First-principles data

DFT-PBEsol run on AuCd-type MoPt, +1.5% isotropic strain within the (010) plane finished: maximum distance from Pt to its first-shell neighbors = 2.835 Å, (010) out-of-plane strain = -0.794 %